{"formula": "Ti3NbN4", "sg": "I4/mmm, No. 139", "case": "(110) biaxial strain, ε = -0.5%", "xc": "GFN1-xTB (tight binding)", "strain energy [meV/atom]": 0.518, "⟨σ_∥⟩ (tension positive) [GPa]": -2.179}
{"formula": "NbSb2", "sg": "C2/m, No. 12", "case": "biaxially strained by +1.6% in the (010) plane, cell otherwise fixed", "xc": "DFT (PBEsol)", "strain energy [meV/atom]": 8.964, "⟨σ_∥⟩ (tension positive) [GPa]": 4.042}
{"formula": "Mg2CdHg3O6", "sg": "R3, No. 146", "case": "(0001) biaxial strain, ε = +1%", "xc": "PBE+D4", "remark": "doubtful: it includes the strain energy of another functional's geometry", "strain energy [meV/atom]": -0.346}
{"formula": "monoclinic InGaO3", "sg": "C2/m", "case": "-0.8% biaxial strain in the (001) plane", "xc": "PET-OMat-S (machine-learned potential)", "strain energy [meV/atom]": 1.391, "⟨σ_∥⟩ (tension positive) [GPa]": -2.217}